Simulation summary

Calculations on Ru2NiAgAl6 intermetallic (Amm2, orthorhombic) with r2SCAN yield an E_form of -0.50 eV per atom.
Calculations on NaBBr4 (Cmcm) with PBEsol (remark: without LO-TO splitting) yield a top zone-centre optical mode of 596 cm^-1.
Calculations on Cu2CoPbSe4 (copper cobalt lead selenide) (I-42m, tetragonal) with r2SCAN yield a crystal density of 6.309 g/cm3, a ⟨dNN⟩ of 2.428 Å, a unit-cell edge length a of 5.776 Å, a length of lattice vector c of 11.19 Å and a mean Pb-site bond distance (CN = 4) of 2.761 Å.
With LDA, we obtain for HfLaSbO6 (P312, trigonal) (+1% biaxial strain in the (11-20) plane) a strain energy per atom of 1.423 meV/atom and a direction-averaged in-plane stress σip (positive for tension) of 1.861 GPa.
Calculations on Mn3Se4 (manganese selenide) (P63/m, hexagonal) (no spin) with SCAN yield a mean density of states in a window of roughly ±0.4 eV centred on EF of 0.830 states/eV per atom.
With DD-r2SCANH, we obtain for Ba2ZnO3 (barium zinc oxide) (P-3m1, trigonal) a calculated band gap of 4.07 eV.
Calculations on LuIn2Ga2N5 (lutetium indium gallium nitride) (Immm, orthorhombic) with SevenNet-0 (machine-learned potential) yield an E_form of -0.28 eV per atom.
In the lab, unstrained CdSnO3 (ilmenite, R-3) shows a band gap of 3.07 eV. Calculations on ilmenite CdSnO3 (R-3) (+2% uniaxial strain along [11-20]) with PBEsol yield a calculated band gap of 1.01 eV.
With r2SCAN+SOC, we obtain for Sc8Si (scandium silicide) (I4/mmm, tetragonal) a volume of 22.7 Å³/atom.
Calculations on Ba3Ge4 (barium germanide) (Immm, orthorhombic) (at 1.5 GPa) with r2SCAN yield a first-shell Ge bond distance (max.) of 2.557 Å and a ΔV/V of -3.598 %.
When unstrained SiC (3C, F-43m) is measured, a = 4.36 Å (300 K). When unstrained SiC (β, F-43m) is measured, the density is 3.16 g/cm³. Calculations on 3C-SiC (F-43m) (-1% biaxial strain in the (111) plane) with PBEsol yield a unit-cell edge length a of 4.330 Å, a crystal density of 3.280 g/cm3, a ⟨dNN⟩ of 1.872 Å, a shortest C–neighbor distance in the first coordination shell of 1.872 Å, a first-shell C bond distance (max.) of 1.884 Å and an out-of-plane strain normal to (111) of 0.222 %.
With HISS, we obtain for CoGeF4 (C2/c, monoclinic) (at 3 GPa) a largest single-site spin moment (m_max) of 2.728 Bohr magnetons.
Calculations on ilmenite-type LiNbO3 (R-3) (+0.75% uniaxial strain along [1-100]) with vdW-DF-cx (remark: doubtful) yield a conduction-band effective mass of 2.16 m0.
With TPSS, we obtain for 2H delafossite silver aluminium oxide (+2.4% biaxial strain in the (11-20) plane, other dimensions held) an onset of the high-absorption region (α ≥ 10/μm) of 2.962 eV, an optical reflectivity at a wavelength of 589 nm of 21.35 %, a real refractive index (589 nm) of 2.718, an optical constant k at λ = 589 nm of 0.000, a real refractive index (193 nm) of 0.965 and an optical constant k at λ = 193 nm of 0.667.
Calculations on Ta2Nb4As3Bi3 (Cm, monoclinic) (-3% biaxial strain in the (100) plane) with PBEsol yield a mean density of states in a window of roughly ±0.4 eV centred on EF of 0.418 states/eV per atom, a strain energy per atom of 28.44 meV/atom and a direction-averaged in-plane stress σip (positive for tension) of -7.655 GPa.
Calculations on Hf3Ga5 (Pmmm) with SevenNet-l3i5 (machine-learned potential) (remark: without LO-TO splitting) yield a top zone-centre optical mode of 204 cm^-1.